Calculated properties

According to r2SCAN, UCu4Au [F-43m, #216] has a CIELAB lightness L* of 77, a CIE a* of -3, a CIELAB b* of -2 and a CIE 1976 a,b chroma of 4.